First-principles data

DFT (r2SCAN) predicts that orthorhombic Ba2 Mg1 Te3 [#62] has a cell volume per atom of 38.0 Å³/atom. DFT (r2SCAN) gives the orthorhombic K5 Te1 (001) surface [#59] an E$_{vac}$ − E$_{F}$ of 2.34 eV. r2SCAN with the coupling to phonons predicts that Mo3As2Te2 [R3m] has a r2SCAN Sommerfeld coefficient of 15.16 mJ/(mol K²). In experiments on MgO (Fm-3m), the static permittivity is 9.8 (bulk). DFT (r2SCAN) predicts that wurtzite magnesium oxide [#186] has a static dielectric constant ε$_{0}$ of 5.8. optB86b-vdW predicts that monoclinic Cs1 Cu1 Nd1 Te3 [#11] has a heat of formation of -0.93 eV/atom. DFT (PBEsol) predicts that Sr6NiIn2 [P-62m] has a heat of formation of -0.17 eV/atom. phonons alone in PBEsol, at 300 K, with spin-orbit coupling predicts that tetragonal Bi2 Nb1 Ti1 [#99] has an intrinsic (phonon-limited) resistivity ρ$_{e}$-ph at T = 300 K with spin-orbit coupling (SOC) of 21.84 μΩ·cm and an electron mean free path λ at 300 K (with SOC) of 11.8 nm. r2SCAN+rVV10 predicts that Al3Se4 [R-3m] has a photon-energy span of the optically clear window above the lowest-lying plasmon mode of 1.31 eV, a spectral bandwidth of optical hyperbolicity of 0.89 eV, a chroma in the L*a*b* color space of 17, a lightness L* of 46, an a* (+ red, − green) of 0.00 and a b* value of -17. DFT (r2SCAN) gives tetragonal Fe2 Mn3 N3 [#139] a ρ of 6.36 g/cm³, a ΔE vs. competing phases of 42 meV/atom, a crystal binding energy relative to isolated atoms of 4.57 eV/atom and an electronic DOS g(E$_{F}$) of 0.40 per eV per atom. hybrid DFT (HSE06) gives trigonal Mg1 Mn1 O6 Te1 [#163] a cell volume per atom of 10.7 Å³/atom. Boltzmann equation in PET-MAD, on a structure that the potential relaxed and DFT didn't predicts that PbY3BiSi3O13 [P63] (temperature: 300) has a relative coherence contribution to the lattice thermal conductivity at 300 K (BTE, machine-learned potential) of 54.04 %, a 4-phonon scattering normalised by total scattering for heat-transporting modes at 300 K (phonon Boltzmann equation, MLFF) of 12.8 %, a κ-weighted median phonon MFP (MLIP, BTE, 300 K) of 2.7 nm, an a-axis lattice thermal conductivity at 300 K (BTE, machine-learned potential) of 0.89 W/(m K), a lattice contribution to the thermal conductivity along b at 300 K (Boltzmann transport, ML interatomic potential) of 0.89 W/(m K) and a κ$_{L}$,c(300 K) from MLIP + phonon BTE of 1.81 W/(m K). TASK gives monoclinic Ba3 P6 Si4 [#11] a calculated smallest vertical gap minus fundamental gap at the TASK level of 0.00 eV.